Simulation summary

compound; space group; system; method; mean outward shift of the defect site's first shell of neighbours [Å]; largest shift of a host atom [Å]
ZrTiH2; P-4m2; neutral H vacancy (next to 4 Ti), 32-atom cell; DFT-PBE; -0.081; 0.086
ordered Ta0.25Nb0.75O2; #65; Va_O⁰ defect (site 2 of 3), simulation box of 24 atoms; DFT-PBEsol; -0.046; 0.291
gallium phosphide (GaP); #166; Va_Ga⁰ defect, simulation box of 28 atoms; DFT-r2SCAN; 0.010; 0.500
LAO (LaAlO3); #74; Va_La⁰ defect, simulation box of 40 atoms; DFT-PBEsol; 0.096; 0.304
marcasite iron(II) disulfide; #58; Va_Fe⁰ defect, simulation box of 48 atoms; DFT-r2SCAN; 0.054; 0.081
ordered Sb2S1.5Te1.5; #2; Va_Sb⁰ defect (6-fold site), simulation box of 30 atoms; DFT-PBEsol; 0.126; 0.429
ordered InP0.5As0.5; #25; Va_As⁰ defect (site 3 of 3), simulation box of 24 atoms; DFT-PBE; -0.153; 0.760
CaPbSn2; P2/m; neutral Sn vacancy (site 3 of 4), 24-atom cell; DFT-PBE; -0.035; 0.120
Fe6PtNi; #123; Va_Ni⁰ defect, simulation box of 32 atoms; DFT-PBEsol; -0.080; 0.086
Ti3Pt2Pd3Si8; Pm; neutral Pt-on-Pd antisite (6-fold site), 32-atom cell; DFT-PBEsol; -0.004; 0.121
WMoS2Se2; #187; Va_Mo⁰ defect, simulation box of 24 atoms; PBE+D3(BJ); 0.014; 0.045
InLiO; #123; In_Li⁰ defect, simulation box of 24 atoms; DFT-PBEsol; 0.021; 0.085
ordered Cd0.5Hg0.5Te; #156; Te_Cd⁰ defect, simulation box of 36 atoms; DFT-PBEsol; 0.181; 0.301
InGaSSe; #156; Va_Se⁰ defect (next to 3 Ga), simulation box of 32 atoms; PBE+D3(BJ); -0.169; 0.171
MgB2Si2; P21/c; neutral Si vacancy, 30-atom cell; DFT-r2SCAN; 0.153; 0.363
ordered Ge0.5Si2.5N4; #6; Va_N⁰ defect (site 2 of 8), simulation box of 28 atoms; DFT-r2SCAN; -0.071; 0.200